Simulation summary

## BaCaRu2O6 (space group Amm2)
AM05 results
density of states N(E) averaged over approximately E_F ± 0.2 eV: 0.571 states/eV per atom
spin polarisation in the vicinity of the Fermi level: 7.36 %
maximum site-projected spin moment: 1.141 Bohr magnetons

## Ga3In3N4As2 (space group P3m1, trigonal)
DFT (PBE) results
lattice parameter along the a axis: 3.671 Å
unit-cell parameter c: 18.16 Å
theoretical density: 5.951 g/cm^3
avg. NN distance r_NN: 2.195 Å
shortest As–neighbor distance in the first coordination shell: 2.366 Å
first-shell As bond distance (max.): 2.523 Å